Calculated properties

Formula, Space group, System, Theory, Remark, Result
diamond cubic Si, "Fd-3m, No. 227", "nitrogen on a lattice site, charge 0, spin 1/2, about C3v symmetry, nucleus: Si with 4 Si at 2.35 to 2.36 Å, 5.83 Å from the atom with the most spin, mean of 3 alike", r2SCAN on HSE06 geometries, -, N↑ − N↓ in the atom's Voronoi cell 0.018 electrons
beta-Si3N4, -, "platinum on the silicon site, charge -3, spin 1/2, about C1 symmetry, nucleus: Pt with 4 N at 2.00 to 2.28 Å and 1 Si at 2.30 Å, part of the defect and with the most spin", HSE, -, N↑ − N↓ in the atom's Voronoi cell 0.602 electrons; net s-electron spin within the atom's projector augmented-wave sphere 0.025 electrons; spin-up minus spin-down p occupation in the atom's PAW sphere 0.015 electrons; d-projected spin magnetization within the atom's PAW sphere 0.413 electrons
4H-SiC, -, "nickel on the silicon site, 4H polytype, charge +1, spin 1/2, on the hexagonal site of Si, about Cs symmetry, nucleus: Si with 4 C at 1.87 to 1.89 Å, 3.13 Å from the atom with the most spin, mean of 2 alike", PBEsol on HSE06 geometries, -, N↑ − N↓ in the atom's Voronoi cell 0.016 electrons
zinc-blende SiGe, -, "hydrogen–vacancy defect pair (H_{i}–Va_{Si}), an ordered alloy, charge -2, spin 1/2, about Cs symmetry, nucleus: Si with 4 Ge at 2.41 to 2.47 Å, 2.47 Å from the atom with the most spin, mean of 2 alike", PBEsol on HSE06 geometries, -, N↑ − N↓ in the atom's Voronoi cell 0.057 electrons
indium gallium zinc oxide (InGaZnO4), "P2/m, No. 10", "platinum on the gallium site, Ga and Zn ordered in rows, charge +2, spin 1/2, about C1 symmetry, nucleus: In with 6 O at 2.13 to 2.25 Å, 3.68 Å from the atom with the most spin", HSE, -, N↑ − N↓ in the atom's Voronoi cell 0.000 electrons
α-quartz SiO2, -, "fluorine–arsenic defect pair (F_{i}–As_{Si}), charge -1, spin 1/2, about C1 symmetry, nucleus: Si with 4 O at 1.59 to 1.63 Å, 3.04 Å from the atom with the most spin", r2SCAN on HSE06 geometries, this charge is never the stable one, N↑ − N↓ in the atom's Voronoi cell 0.001 electrons
baddeleyite-type HfO2, -, "manganese on the hafnium site, charge 0, spin 3/2, about C1 symmetry, nucleus: Mn with 6 O at 1.84 to 2.16 Å, part of the defect and with the most spin", r2SCAN on HSE06 geometries, -, N↑ − N↓ in the atom's Voronoi cell 2.938 electrons
zinc-blende GaP, F-43m, "vacancy of P, charge +2, spin 1/2, about C3v symmetry, nucleus: Ga with 3 P at 2.31 Å, with the most spin, mean of 3 alike", HSE, this charge is never the stable one, N↑ − N↓ in the atom's Voronoi cell 0.179 electrons; net s-electron spin within the atom's projector augmented-wave sphere 0.006 electrons; spin-up minus spin-down p occupation in the atom's PAW sphere 0.073 electrons; d-projected spin magnetization within the atom's PAW sphere 0.002 electrons